First-principles data

compound & symmetry & system & functional & density of electronic states g(E) within roughly 0.4 eV on either side of the Fermi level [states/eV per atom] \\
\hline
ZrIrP & P31m, No. 157 & - & r2SCAN & 0.519 \\
Ba$_{2}$LaHfO$_{6}$ & C2/m, No. 12 & Nb$_{Hf}$, 1 in 4 & TM & 0.843 \\